| Formula | Symmetry | Case | Functional | Remark | Result |
|---|---|---|---|---|---|
| orthorhombic perovskite ZnGeO3 | - | - | DFT-HSE06 | - | calculated smallest direct gap 3.907 eV; median energy of the optical transitions 11.79 eV |
| Ba4SrMgN2Bi2 | Cmmm, no. 65 | - | WC | - | calculated band gap 0.00 eV |
| AlCr2LaO6 | R3, no. 146 | - | MACE-MPA-0+D3(BJ) (machine-learned potential) | not the ground state | lowest optical phonon at the zone centre (negative if imaginary) 97.50 cm⁻¹ |
| Ga6AlAs6Sb | R3m | +3% biaxial strain in the (11-20) plane, other dimensions held | DFT-r2SCAN | - | mean distance to the nearest neighbour 2.515 Å; shortest distance from Ga to its first shell of neighbours 2.501 Å; longest distance from Ga to its first shell of neighbours 2.728 Å |
| PdCoSi2 | P4mm, no. 99 | - | MACE-MPA-0 (machine-learned potential) | - | volume 12.7 Å³ per atom |
| Ru2Ta | P6422, no. 181 | at 2 GPa | DFT-r2SCAN | - | lattice constant a 4.814 Å; lattice constant c 6.798 Å; density 13.99 g/cm³; mean distance to the nearest neighbour 2.646 Å; shortest distance from Ta to its first shell of neighbours 2.646 Å; longest distance from Ta to its first shell of neighbours 2.803 Å |
| CsCl-type YSb | Pm-3m | - | DFT-r2SCAN | - | density of states within about 0.2 eV of the Fermi level 0.624 states/eV per atom |
| CdN4H8Cl2 | C2/m, no. 12 | - | LAK | - | electron effective mass 0.82 electron masses |
| Ga2SnGeSb2Te8 | Pm | - | DFT (LDA) | doubtful: it includes the strain energy of another functional's geometry | formation energy -0.15 eV per atom |
| MgLi2Si | F-43m, no. 216 | - | revTPSS | - | volume 16.1 Å³ per atom |
| VBBiO | P4/nmm, no. 129 | - | DFT (LDA) | - | calculated band gap 0.00 eV |
| Hf5C3P2 | R-3m, no. 166 | - | PET-OMAD-S (machine-learned potential) | - | lowest optical phonon at the zone centre (negative if imaginary) 74.20 cm⁻¹ |